We ran DFT (r2SCAN) on Nb5B6 (Cmmm) (-0.8% biaxial strain in the (100) plane) and found that its longest distance from B to its first shell of neighbours is 1.892 Å and its strain normal to the (100) plane is 0.441 %.

We ran DFT-PBEsol on FeMn$_3$B$_3$C (Pm) (+2.4% biaxial strain parallel to (001)) and found that its longest distance from B to its first shell of neighbours is 1.793 Å and its strain normal to the (001) plane is -2.490 %.

When Al$_3$BNP$_3$ (Cm) (-2% biaxial strain parallel to (010)) is calculated with DFT (r2SCAN), the longest distance from B to its first shell of neighbours is 1.595 Å and the strain normal to the (010) plane is 1.245 %.

We ran DFT (r2SCAN) on Nb$_3$B$_4$ (Immm) (-1% biaxial strain parallel to (100)) and found that its longest distance from B to its first shell of neighbours is 1.847 Å and its strain normal to the (100) plane is 0.519 %.

We ran DFT (r2SCAN) on AlMn$_2$B$_2$ MAB phase (+1.2% biaxial strain parallel to (001)) and found that its longest distance from B to its first shell of neighbours is 1.757 Å and its strain normal to the (001) plane is -0.452 %.

We ran DFT-PBEsol on CoNiB (Aem2) (-0.75% biaxial strain in the (100) plane) and found that its longest distance from B to its first shell of neighbours is 2.120 Å and its strain normal to the (100) plane is 0.669 %.

When MgB4 (Pnma) (+2.4% biaxial strain in the (100) plane) is calculated with hybrid DFT (HSE06), the longest distance from B to its first shell of neighbours is 1.835 Å and the strain normal to the (100) plane is -1.921 %.

We ran HSE06+D3 on C$_6$H$_8$B$_2$O$_4$ (P-1) and found that its longest distance from B to its first shell of neighbours is 1.559 Å.

We ran hybrid DFT (HSE06) on NaB6C (Amm2) and found that its longest distance from B to its first shell of neighbours is 1.889 Å.

When Ga3B5N6Sb2 (Pm) is calculated with DFT-PBEsol (remark: doubtful: the cells may differ in a second way, such as a distortion that only some of them made, so their differences needn't come from the stated change), the longest distance from B to its first shell of neighbours is 1.565 Å.

When Ge$_2$H$_{12}$B$_2$N$_2$ (P2$_1$/c) (P = 2 GPa) is calculated with r²SCAN+rVV10, the longest distance from B to its first shell of neighbours is 1.217 Å and the change in volume is -11.29 %.

We ran DFT (r2SCAN) on orthorhombic MoB (+0.5% biaxial strain parallel to (100)) and found that its longest distance from B to its first shell of neighbours is 1.854 Å and its strain normal to the (100) plane is -0.355 %.

We ran hybrid DFT (HSE06) on GaB$_4$As$_3$PSb (P1) (P = 6 GPa) and found that its longest distance from B to its first shell of neighbours is 2.248 Å and its change in volume is -4.356 %.

When InB$_3$P$_3$As (Cm) (P = 6 GPa) is calculated with DFT (r2SCAN), the longest distance from B to its first shell of neighbours is 2.213 Å and the change in volume is -4.755 %.

We ran DFT (r2SCAN) on TiVB2 (Pmc21) (at 5 GPa) and found that its longest distance from B to its first shell of neighbours is 1.777 Å and its change in volume is -1.954 %.

We ran DFT (r2SCAN) on CrB-type VB (Cmcm) and found that its longest distance from B to its first shell of neighbours is 1.789 Å.

When Mn$_3$B$_4$ (Immm) (+2% biaxial strain parallel to (010)) is calculated with DFT-PBEsol, the longest distance from B to its first shell of neighbours is 1.756 Å and the strain normal to the (010) plane is -1.147 %.

We ran DFT (r2SCAN) on NiTaB (Cmcm) (P = 4 GPa) and found that its longest distance from B to its first shell of neighbours is 1.783 Å and its change in volume is -1.415 %.

When NiCoFe$_2$B$_4$ (Amm2) is calculated with DFT-PBEsol, the longest distance from B to its first shell of neighbours is 2.143 Å.

When AlFe$_2$B$_2$ MAB phase (+1.2% [100] uniaxial strain) is calculated with DFT (r2SCAN), the longest distance from B to its first shell of neighbours is 1.750 Å and the mean transverse strain is -0.282 %.

When GaB2As2Sb (Imm2) is calculated with DFT (r2SCAN), the longest distance from B to its first shell of neighbours is 2.301 Å.

We ran HSE06+D3 on C$_4$H$_{16}$B$_5$NO$_{11}$ (P1) (-0.75% biaxial strain parallel to (001)) and found that its longest distance from B to its first shell of neighbours is 1.476 Å.

When CoFeCr$_6$B$_4$ (Amm2) (+0.8% biaxial strain parallel to (001)) is calculated with DFT (r2SCAN), the longest distance from B to its first shell of neighbours is 2.195 Å and the strain normal to the (001) plane is -0.513 %.

We ran hybrid DFT (HSE06) on GaAl$_3$BP$_5$ (Cm) (-2% [001] uniaxial strain) and found that its longest distance from B to its first shell of neighbours is 2.151 Å and its mean transverse strain is 0.628 %.

When Ta$_3$B$_4$ (Immm) (-1.5% [001] uniaxial strain) is calculated with DFT (r2SCAN), the longest distance from B to its first shell of neighbours is 1.843 Å and the mean transverse strain is 0.351 %.

We ran DFT (r2SCAN) on MnB4 (Pnnm) and found that its longest distance from B to its first shell of neighbours is 2.143 Å.

When Ti$_3$SiB (Cmcm) is calculated with DFT (r2SCAN), the longest distance from B to its first shell of neighbours is 2.208 Å.

When AlBPSb (Pm) (-1% biaxial strain parallel to (001)) is calculated with DFT (r2SCAN), the longest distance from B to its first shell of neighbours is 2.299 Å and the strain normal to the (001) plane is 0.545 %.

We ran DFT-PBEsol on FeB-type MnB (Pnma) (-0.75% uniaxial strain along [010]) and found that its longest distance from B to its first shell of neighbours is 1.791 Å and its mean transverse strain is 0.209 %.

When BF2 (P21/c) (at 2 GPa) is calculated with HSE06+D3, the longest distance from B to its first shell of neighbours is 1.328 Å and the change in volume is -13.00 %.

We ran DFT (r2SCAN) on CaB$_4$O$_7$ (Cmcm) (+1.2% biaxial strain parallel to (001)) and found that its longest distance from B to its first shell of neighbours is 1.668 Å and its strain normal to the (001) plane is -0.713 %.

When Cr$_2$B$_3$ (Cmcm) (-0.5% [010] uniaxial strain) is calculated with DFT (r2SCAN), the longest distance from B to its first shell of neighbours is 1.761 Å and the mean transverse strain is 0.122 %.